Computed values

Task: estimate the B3LYP-D4/C-PCM result for the first transition state in the aqueous cleavage of the Ge-Si bond of GeH2-Si on an edge of a ten-atom cage cut from silicon and capped with H, as on a (100) face, with Si elsewhere (a cluster model of SiGe) by F⁻ (3 further explicit waters, etchant at 1 mol/L, direct path with no adduct; at this point: Ge-F forms, Ge-O forms and Ge-Si breaks).
Answer: Ge–Si_LG distance (LG: leaving group) 4.143 Å and imaginary frequency magnitude 55 1/cm

Task: estimate the B3LYP-D4/C-PCM result for aqueous OH⁻ + GeH₂F-SiH₃ (SiGe cluster model), fourth transition state of Ge-Si bond cleavage (3 further explicit waters, etchant at 1 mol/L, associative path; at this point: H transfer).
Answer: Ge–Si_LG distance (LG: leaving group) 4.360 Å and imaginary frequency magnitude 1043 1/cm

Q: What does B3LYP-D4/C-PCM give for the second transition state in the aqueous oxidation of the Ge-Si bond of Ge(GeH3)(SiH3)(OH)-SiH3 (a cluster model of SiGe) by peracetic acid (3 further explicit waters, etchant at 1 mol/L, multistep oxidation; at this point: Ge-O forms, Ge-Si breaks and O-O breaks)?
A: The Ge–Si_LG distance (LG: leaving group) is 2.482 Å, the imaginary frequency magnitude is 426 1/cm, the length of the partially formed Ge-O bond is 2.710 Å and the angle θ between the incipient bond and the bond to the leaving group (LG) is 40 deg.

Q: What does B3LYP-D4/C-PCM give for the third transition state in the aqueous cleavage of the Ge-Si bond of Ge(OH)2-Si on an edge of a ten-atom cage cut from silicon and capped with H, as on a (100) face, with Si elsewhere (a cluster model of SiGe) by OH⁻ (3 further explicit waters, etchant at 1 mol/L, associative path; at this point: H transfer)?
A: The Ge–Si_LG distance (LG: leaving group) is 4.229 Å and the imaginary frequency magnitude is 1616 1/cm.

Task: estimate the B3LYP-D4/C-PCM result for the third transition state in the aqueous cleavage of the Ge-Si bond of GeH(SiH3)(OH)-SiH3 (a cluster model of SiGe) by water (helped by NH3) (3 further explicit waters, etchant at 1 mol/L, associative path; at this point: H transfer).
Answer: Ge–Si_LG distance (LG: leaving group) 4.142 Å and imaginary frequency magnitude 1147 1/cm

Q: What does B3LYP-D4/C-PCM give for the intermediate of acidic H₃O⁺ hydrolysis breaking the Ge–Si bond of the SiGe model cluster GeH(OH)₂-SiH₃ in water (3 further explicit waters, etchant at 1 mol/L, dissociative path; at this point: with the bond broken and nothing in its place)?
A: The Ge–Si_LG distance (LG: leaving group) is 3.282 Å.

Q: What does B3LYP-D4/C-PCM give for the first transition state in the aqueous oxidation of the Ge-Si bond of GeH2(OH)-SiH3 (a cluster model of SiGe) by H2O2 with F⁻ (3 further explicit waters, etchant at 1 mol/L, its parts already together, multistep oxidation; at this point: Si-O forms and 2 H transfers)?
A: The Ge–Si_LG distance (LG: leaving group) is 2.392 Å and the imaginary frequency magnitude is 261 1/cm.

Task: estimate the B3LYP-D4/C-PCM result for TS3 for Ge–Si bond cleavage in Ge(OH)₃-SiH₃ (SiGe cluster model) by aqueous NH₂O⁻ (3 further explicit waters, etchant at 1 mol/L, associative path; at this point: H transfer).
Answer: Ge–Si_LG distance (LG: leaving group) 4.228 Å and imaginary frequency magnitude 999 1/cm

Task: estimate the B3LYP-D4/C-PCM result for the transition state of the first step in aqueous-phase Ge-Si cleavage of the SiGe model compound GeF₃-SiH₃ by H2O (3 further explicit waters, in pure water, associative path; at this point: Ge-O forms and 2 H transfers).
Answer: Ge–Si_LG distance (LG: leaving group) 2.403 Å, imaginary frequency magnitude 108 1/cm, length of the partially formed Ge-O bond 2.553 Å and angle θ between the incipient bond and the bond to the leaving group (LG) 177 deg

Task: estimate the B3LYP-D4/C-PCM result for the intermediate in the aqueous oxidation of the Ge-Si bond of Ge(OH)3-SiH3 (a cluster model of SiGe) by ClO⁻ (3 further explicit waters, etchant at 1 mol/L, multistep oxidation; at this point: with the bond whole).
Answer: Ge–Si_LG distance (LG: leaving group) 2.473 Å